{"formula": "monoclinic TiNb₂TaC₄", "sg": "P2/m", "xc": "RPBE", "density of states within about 0.4 eV of the Fermi energy [states/eV per atom]": 0.337}
{"formula": "GaAl3O6", "sg": "P1", "xc": "DFT-r2SCAN", "a-axis length [Å]": 2.932, "lattice constant b [Å]": 5.679, "lattice constant c [Å]": 6.131}